r2SCAN+rVV10 gives Rb3LiCe2Se6 in C2/m, #12 a ⟨V_Bader⟩(Rb) of 28.5 Å³, a ⟨V_Bader⟩(Li) of 4.5 Å³, a ⟨V_Bader⟩(Ce) of 19.7 Å³ and a ⟨V_Bader⟩(Se) of 39.8 Å³.